Calculated properties

Formula; Method; Direction-averaged linear CTE at room temperature from PBEsol [ppm/°C]; Thermodynamic Gruneisen parameter γth from PBEsol at room temperature; PBEsol thermal pressure coefficient at room temperature [MPa/K]
B2 YbAg; PBEsol, quasi-harmonic to first order; 18.1; 1.61; 2.99